Calculated properties

gaseous RuF2(CO) (name: carbonyldifluororuthenium) was studied in ωB97M-V//ωB97X-D3(BJ), where its positive-ion energy change on relaxing from the neutral's geometry equals -0.64 eV and its anion energy change on optimisation from the neutral molecule's geometry equals -0.19 eV.

the gas-phase ion-pair dissociation e⁻ + AlH$_{2}$I → AlH$_{2}$⁺ + I⁻ + e⁻ was studied in r2SCAN-D4//ωB97X-D3(BJ) (remark: not checked against measurements), where its reaction threshold energy from thermochemistry at 0 K equals 7.83 eV.

Within rev-vdW-DF2, CHCN on the (0001) surface of cobalt is found to have an adsorbate net charge from Bader charge analysis of -1.06 e, a change in work function due to adsorption of one adsorbate per 0.85 nm² of -0.28 eV and a highest-frequency harmonic mode of the adsorbate of 3008 cm^-1.

gaseous Sn(OH)(acac) (name: (acetylacetonato)(hydroxo)tin) was studied in binary-encounter-Bethe (BEB) theory on Hartree-Fock orbitals with an ωB97M-V threshold (remark: not checked against measurements), where its electron-impact total ionization cross section (TICS) at 10 eV equals 0.256 Å², its electron-impact total ionization cross section (TICS) at 12 eV equals 0.955 Å², its electron-impact total ionization cross section (TICS) at 15 eV equals 2.39 Å², its electron-impact total ionization cross section (TICS) at 20 eV equals 5.92 Å², its electron-impact total ionization cross section (TICS) at 30 eV equals 11.7 Å² and its electron-impact total ionization cross section (TICS) at 50 eV equals 17.0 Å².

polar orthorhombic (Pca21) Hf0.5Zr0.5O2 with Mn on 6.25% of the cation sites and compensating vacancies on 3.12% of the O sites (stress-free, one quasi-random Hf15Zr15Mn2O62 cell) was studied in DFT (r2SCAN) (remark: not checked against measurements), where its a lattice parameter equals 5.255 Å, its unit-cell parameter b equals 5.046 Å and its unit-cell parameter c equals 5.104 Å.

A Zn atom (bonded to 4 O; 3.37 Å from the defect) at an O vacancy (charge 0; the missing O was bonded to 1 In, 1 Ga and 1 Zn; nearest metals Ga at 1.5 Å, In at 1.9 Å, Zn at 3.0 Å, Zn at 3.4 Å and Zn at 3.7 Å) in amorphous InGaZnO4 of low density (5.24 g/cm³) was studied in DFT (r2SCAN) (remark: not checked against measurements; a learned potential made the glass; with the core hole its sign may differ), where its Zn 1s BE shift (initial state only) vs. mean Zn BE of the defect-free film equals 0.04 eV and its defect-induced initial-state shift in the Zn 1s binding energy of the same atom equals 0.13 eV.

Within DFT (r2SCAN), interstitial O atom in the vicinity of the SiO$_{2}$/Si$_{3}$N$_{4}$ interface (within amorphous SiO$_{2}$, 5.5 Å off interface 1, attached to 2 Si in charge state q = 0, to 2 Si in charge state q = -2) (remark: one site in one model; the defect moves or rebonds away from this site; not converged with the cell's size; its depth differs with its charge; the same calculation in HSE06 missed its lab check) is found to have an effective correlation energy U_eff at charge state -1 of 0.02 eV.

the gas-phase dissociative ionization e⁻ + CoCl2(NHMe2) → CoCl(NHMe2) + Cl⁺ + 2 e⁻ was studied in PBE0-D3(BJ)//ωB97X-D3(BJ) (remark: not checked against measurements), where its reaction threshold energy from thermochemistry at 0 K equals 16.81 eV.

B-substituted SiGe (F-43m, Si-site dopant fraction 6.25%, dopant concentration 1.5×10²¹ cm⁻³) (ordered alloy phase, periodic dopants in the neutral charge state, undoped r2SCAN lattice vectors, spin-orbit effects omitted) was studied in DFT (r2SCAN) (remark: not checked against measurements), where its E$_{VBM}$ − E$_{F}$ (pristine host, rigid bands, equal hole concentration) equals 0.451 eV and its density of states at E$_{F}$ with the host bands unperturbed and E$_{F}$ shifted to give the same hole concentration equals 5.5e+21 per eV per cm³.

Within r2SCAN+rVV10, one HF molecule in densified amorphous SiO2 (at one cell's bottleneck, in a ring of 10 Si and 10 O atoms, centred 1.87 Å from the nearest atom of the undisturbed glass, closest contact H to O 1.58 Å) (remark: not checked against measurements; the glass is a bond-switching model) is found to have a gas permeation barrier, taken as the maximum insertion energy along the easiest path through the glass with respect to the free gas of 0.70 eV, an E$_{TS}$ − E$_{min}$ for diffusion (TS: highest point of the easiest path through the glass, min: lowest-energy site) of 1.22 eV and a zero-point energy (ZPE) correction to the energy barrier for permeation of 0.08 eV.

Within ωB97X-D3(BJ), gaseous (CF3)2CO (name: hexafluoroacetone) is found to have an E$_{ZPE}$ of 1.062 eV.

A Zn atom (bonded to 4 O; 3.37 Å from the defect) at interstitial H (charge -1; as H on metal; nearest metals In at 1.9 Å, In at 2.2 Å, In at 2.5 Å, In at 2.6 Å and Zn at 3.2 Å) in non-crystalline In–Ga–Zn oxide with [In]:[Ga]:[Zn] = 4:1:1 was studied in DFT (r2SCAN) (remark: such values missed their lab check; a learned potential made the glass; usually not the lowest form at this charge; includes a lasting rearrangement of the glass), where its ⁶⁷Zn C_Q equals -21.1 MHz and its quadrupolar asymmetry equals 0.62.

Si$_{2}$Cl$_{6}$ adsorbed on H-terminated Si(110), with one H on each top Si atom (undissociated, 0.80 molecules/nm²) was studied in rev-vdW-DF2//r2SCAN+rVV10 (remark: not checked against measurements), where its adsorption energy, defined as E(adsorbate/surface) − E(surface) − E(free adsorbate) equals -0.38 eV.

the gas-phase DEA channel RuCl₃(NH₂) + e⁻ → RuCl₃ + NH₂⁻ was studied in r2SCAN-D4//ωB97X-D3(BJ) (remark: not checked against measurements), where its reaction threshold energy from thermochemistry at 0 K equals 1.85 eV.

Within B2GP-PLYP-D3(BJ)//ωB97X-D3(BJ), gaseous c-C2H4O (name: ethylene oxide) is found to have an IP_vert of 10.71 eV and an IP_ad of 10.48 eV.

A surface W atom (bonded to 10 W, and to O of the adsorbate; level with the adsorbate-free surface's top heavy atom; one of 6 alike) beside reacted RuO4 (split into Ru (on W) and 4 × O (on W)) on bare W(110) surface (adsorption density 0.88 nm⁻²) was studied in r2SCAN ΔSCF on r2SCAN+rVV10 geometries (remark: its lab check passed, but had no case like this; other products may be lower), where its W 4f7/2 binding energy (referenced to the Fermi level, calibrated to one measured line) equals 31.26 eV, its binding energy offset of the tungsten 4f7/2 photoemission peak from the substrate's own peak equals -0.13 eV, its W 4f7/2 XPS shift due to initial-state effects, measured from the substrate's own peak equals 0.01 eV and its screening component of the substrate-referenced tungsten 4f7/2 binding-energy shift equals -0.14 eV.

a single Al impurity atom in glassy SiOₓ with x = 1.75 (midgap Fermi level) was studied in DFT (r2SCAN) (remark: not checked against measurements; the glass is a bond-switching model), where its energetically favored charge state equals 1 e.

the PtI dissociation step (PtI* → Pt* + I*) on PtSi(011) with Si termination in the b < a < c setting was studied in harmonic transition-state theory on optB88-vdW//rev-vdW-DF2 (remark: the same calculation in rev-vdW-DF2 missed its lab check on barriers), where its log10(k$_{f}$/s⁻¹) at 200 °C equals 9.7, its log10(k$_{f}$/s⁻¹) at 300 °C equals 10.1, its log10(k$_{f}$/s⁻¹) at 400 °C equals 10.5 and its log10(k$_{rev}$/s⁻¹) at 300 °C, per site at unit coverages equals 11.6.

Within LAK + Boltzmann transport with a constant relaxation time, Ti5Si3 (P63/mcm) (r2SCAN structure) (remark: the same calculation in r2SCAN missed its lab check on Hall coefficients for a constant mean free path) is found to have an ordinary Hall coefficient R$_{0}$ at 295 K in a weak field parallel to a (negative for electron-like carriers) of 0.341 ×10⁻¹⁰ m³/C, a normal Hall coefficient at 295 K in a weak magnetic field parallel to c (negative for n-type conduction) of 6.34 ×10⁻¹⁰ m³/C and a directionally averaged low-field Hall coefficient R$_{0}$ at T = 295 K of 2.34 ×10⁻¹⁰ m³/C.

The removal of one surface atom as H2O(g) on HF-exposed hydroxylated wurtzite ZnO(0001) surface (initially 5.6 bridging OH per nm², 7.4 HF per nm² adsorbed) (1.08 nm² surface cell) was studied in r2SCAN+rVV10 (remark: not checked against measurements; a rebuilt layer, which a real surface needn't reach; an upper bound; the polar slab has an unscreened field), where its removal energy at the easiest site found, with any ligands taken from the surface equals 0.89 eV.

Within DFT-PBEsol, a SrTiO$_{3}$/BaTiO$_{3}$ superlattice (perovskite structure, (111) orientation) (3 and 1 cation planes in turn, stress-free, space group Cm, pseudocubic axes a ≤ b ≤ c) (remark: the same calculation in r2SCAN+rVV10 missed its lab check; the cell is polar, so this may be a frozen ferroelectric's response; its symmetry isn't settled; omits the quantum motion that keeps real SrTiO3 non-polar) is found to have a soft-mode wavenumber along a of 6 cm^-1, a frequency of the soft mode polarized along b of 6 cm^-1, a soft TO mode frequency for E ∥ c of 96 cm^-1, a fraction of the a-axis ionic permittivity due to the soft mode of 0.33, a soft-mode fraction of the ionic dielectric constant along b of 0.27 and a ratio of the soft-mode dielectric strength to the ionic permittivity along c of 0.44.

a Pca2_1 ZrO$_{2}$ (101) slab in vacuum (8 cation layers) (ε$_{biaxial}$ = +3%, 1 OH⁻(ads) on P+ and 1 H⁺(ads) on P− per cell of area 39 Å², polar axis ∥ [001]) was studied in r2SCAN+rVV10 (remark: not checked against measurements; sensitive to the arrangement of H; the k-mesh can miss a band edge), where its electron affinity from the bulk CBM at the positive polar surface equals 3.17 eV and its E$_{vac}$ − E$_{CBM}$(bulk) at the negative polar face equals 1.61 eV.

One impact of a neutral 25 eV Ar atom on Mo(110), with half a layer of O in threefold hollows (2×1) (incident along the normal, on a line that passes 0.72 Å from O 1.1 Å above the top and 0.97 Å from Mo 0.1 Å below the top, slab at 0 K, at the moment of the greatest force on the projectile) was studied in PBEsol on r2SCAN geometries (remark: not checked against measurements; one trajectory, not a mean), where its E$_{pot}$ relative to the resting slab plus the isolated projectile equals 13.13 eV.

the aqueous conversion of [Zr(C2H3O2)(OH)(H2O)6]²⁺ (square antiprismatic, singlet, ligand bound by 1 carboxyl O) to [Zr(C2H3O2)(OH)(H2O)4]²⁺ (pentagonal bipyramidal, singlet, ligand bound by 2 carboxyl O) (balanced by liquid water; ligand, in any protonation state: acetate) was studied in ωB97M-V/SMD//B3LYP-D4 with 12 explicit outer waters and a learned potential's vibrations (remark: not checked against measurements; unsure by about 10 kJ/mol), where its standard free energy change ΔG° at 25 °C equals 9.0 kJ mol⁻¹.

a single V adatom on freestanding graphene with a four-atom hole (one C and its three neighbours) passivated by one H per rim atom (6 rim atoms) was studied in r2SCAN+rVV10 (remark: this method missed its lab check), where its E$_{sheet}$ + E$_{free}$ atom − E$_{sheet}$+atom at the most stable site equals 2.34 eV, its E$_{f}$ at the lowest-energy site (μ_V = bulk V) equals 2.57 eV and its relative energy of the deepest site (zero: adatom on pristine sheet) equals -1.26 eV.

Within ωB97M-V//ωB97X-D3(BJ), the gas-phase dissociative ionization e⁻ + ZnEt2(OMe2) → ZnEt(OMe2) + C2H5⁺ + 2 e⁻ (remark: not checked against measurements) is found to have a reaction threshold energy from thermochemistry at 0 K of 10.92 eV.

Within HSE06+rVV10 on r2SCAN+rVV10 geometries, a single Cu atom on free-standing 1H-MoS$_{2}$ monolayer with a double O_S substitution at one S column (remark: the same calculation in r2SCAN+rVV10 missed its lab check) is found to have an energy at the penetration transition state, referenced to the free atom of 2.49 eV and an energy change from an adatom on the pristine sheet to the transition state for crossing the sheet of 3.86 eV.

Within HSE06-D3(BJ)//r2SCAN+rVV10, the ligand transfer F* + Si(CH3)3(NMe2) → NMe2* + SiF(CH3)3, which hands NMe2 to a top Al atom (originally bonded to 3 O and 3 F) on fluorinated α-Al2O3(0001), with 15.3 F per nm² (1.37 nm² cell) (remark: not checked against measurements) is found to have a pre-reaction adsorption energy, negative for a bound state of -0.59 eV and a reaction energy ΔE = E(separated products) − E(separated reactants), lowest-energy surface structure found of 0.80 eV.

The reaction Si-C + HF → Si-F + H-C of one molecule with one Si-C bond in a-SiC:H (42 at.% H, Si$_{40}$C$_{44}$H$_{60}$) (for cleavage of one typical Si–C bond of length 1.92 Å, Si center bound to 4 C, departing C bound to 2 H and 2 Si, angles at C of 103°, 109° and 120° to the bond) was studied in rev-vdW-DF2 on r2SCAN+rVV10 geometries (remark: not checked against measurements; the glass is a bond-switching model), where its pre-reactive complex energy relative to the separated reactants (free molecule and empty glass) equals 0.54 eV.

gaseous GeFI (name: fluoroiodogermylene) was studied in B2GP-PLYP-D3(BJ)//ωB97X-D3(BJ), where its IP_vert equals 9.73 eV.

Within r2SCAN+rVV10, the etch step (*N)SiF3 + H2(g) → *NH + SiHF3(g) (H2 breaking the last Si-N back bond; once the site has reacted with 2 HF; the site also has a dative bond) on β-Si$_{3}$N$_{4}$(0001) slab capped with 6.0 NH$_{2}$/nm² and 6.0 NH/nm² (1.50 nm² surface cell) (remark: the reference surface relaxed to a lower form) is found to have a position of the slab's highest occupied electronic level after the step and loss of any gaseous product (vacuum level set to zero) of -4.27 eV, a lowest unoccupied energy level of the slab relative to vacuum after the reaction step and removal of any gaseous product of -0.55 eV and a change in outward dipole moment per cell after the reaction step and removal of any gaseous product, relative to the surface before the step of 0.58 e Å.

The etch step (*Ge)3GeCl + H2O(g) → (*Ge)2GeCl(OH) + *GeH (H2O breaking the Ge-Ge back bond) on Cl-Ge(111) surface with each top Ge atom singly terminated (1.25 nm² surface cell) was studied in rev-vdW-DF2//r2SCAN+rVV10 (remark: not checked against measurements), where its pre-reaction adsorption energy (negative = favorable) equals -0.12 eV and its ΔE (separated reactants → product) equals 1.04 eV.